With r2SCAN meta-GGA, we obtain for WTaSe2Te2 (P3m1, trigonal) an electronic DOS in a window of about ±0.4 eV centered on the Fermi energy of 0.401 states/eV per atom.

With r2SCAN+SOC, we obtain for Hf6C5 (C2/m) an electronic DOS in a window of about ±0.4 eV centered on the Fermi energy of 0.216 states/eV per atom.